First-principles data

We ran PBEsol on AlP$_{2}$Sc (space group No. 123) and found that its density is 3.212 g/cm³, its mean distance to the nearest neighbour is 2.568 Å, its lattice constant a is 3.631 Å, its lattice constant c is 5.249 Å and its mean distance from the P site to its 6 nearest neighbours is 2.587 Å.

When ordered Ge$_{0.5}$Sn$_{0.5}$O$_{2}$ (space group No. 149) is calculated with r2SCAN, the density is 3.435 g/cm³, the mean distance to the nearest neighbour is 1.782 Å, the lattice constant a is 5.407 Å, the lattice constant c is 9.750 Å and the mean distance from the Sn site to its 4 nearest neighbours is 1.936 Å.

We ran PBEsol on Hf$_{2}$Se$_{10}$SnZr$_{2}$ (space group No. 166) and found that its density is 6.985 g/cm³, its mean distance to the nearest neighbour is 2.695 Å, its lattice constant a is 4.870 Å, its lattice constant c is 50.27 Å and its mean distance from the Se site to its 4 nearest neighbours is 2.838 Å.

We ran PBEsol on ordered In$_{0.2}$Al$_{0.8}$Sb (space group No. 160) and found that its density is 4.551 g/cm³, its mean distance to the nearest neighbour is 2.681 Å, its lattice constant a is 4.413 Å, its lattice constant c is 53.99 Å and its mean distance from the Sb site to its 4 nearest neighbours is 2.702 Å.

We ran PBEsol on Co$_{6}$FePt (space group No. 123) and found that its density is 11.14 g/cm³, its mean distance to the nearest neighbour is 2.486 Å, its lattice constant a is 3.561 Å, its lattice constant c is 7.108 Å and its mean distance from the Co site to its 12 nearest neighbours is 2.516 Å.

When copper(II) chloride (space group No. 14) is calculated with PBE, the density is 3.522 g/cm³, the mean distance to the nearest neighbour is 2.288 Å, the lattice constant b is 5.544 Å, the lattice constant c is 6.258 Å, the β of the conventional cell is 117.2 ° and the mean distance from the Cl site to its 2 nearest neighbours is 2.301 Å. When CuCl2 (C2/m) is measured, the density is 3.44 g/cm³.

When ordered SrHf$_{0.5}$Ti$_{0.5}$O$_{3}$ (space group No. 123) (P4/mmm order with 67% unlike pairs) is calculated with PBEsol, the density is 6.463 g/cm³ and the mean distance to the nearest neighbour is 2.137 Å.

We ran PBEsol on Ba$_{3}$Hf$_{2}$O$_{9}$Zr (space group No. 123) and found that its density is 7.684 g/cm³, its mean distance to the nearest neighbour is 2.252 Å, its lattice constant a is 4.166 Å, its lattice constant c is 12.50 Å and its mean distance from the Hf site to its 6 nearest neighbours is 2.080 Å.